Simulation summary

RPBE on rescaled r²SCAN geometries run on Pt [Fm-3m], O trapped at a vacancy, vacancies in equilibrium, under 1 bar each of H2O and H2, if no compound forms (remark: not checked against measurements; run without spin, though r2SCAN would give the crystal moments) finished: log10 of the oxygen solubility (atoms per host atom) at 100 °C = -49.2, log10 of the oxygen solubility (atoms per host atom) at 400 °C = -27.8, log10 of the oxygen solubility (atoms per host atom) at 800 °C = -17.8